- non-crystalline InGaZnO₄, O atom (neighbours Ga at 1.88 Å (which has 4 O), Ga at 1.90 Å (4 O), In at 2.12 Å (5 O); 2.72 Å from the defect) at an O vacancy (charge +1; the missing O was bonded to 2 In and 2 Ga; nearest metals In at 2.0 Å, Ga at 2.1 Å, Ga at 2.3 Å, In at 2.6 Å and Zn at 2.9 Å): LAK on r²SCAN geometries (remark: a learned potential made the glass; it may ionize in a larger cell; this form is never the stable one in HSE06) s-like net spin within the atom's PAW radius 0.014 electrons, l = 1 projected spin population in the atom's PAW augmentation sphere 0.068 electrons